Simulation summary

When gaseous W(PF3)2⁺ (quartet, cation of: bis(trifluorophosphine)tungsten) is calculated with ωB97X-D3(BJ) (remark: a ground state's spin is unsure), the tungsten–phosphorus distance (centre to ligand) is 2.304 Å and the angle P-W-P is 87 deg.

We ran ωB97X-D3(BJ) on gaseous W(PF3)3⁻ (doublet, anion of: tris(trifluorophosphine)tungsten) and found that its tungsten–phosphorus distance (centre to ligand) is 2.199 Å and its angle P-W-P is 86 deg.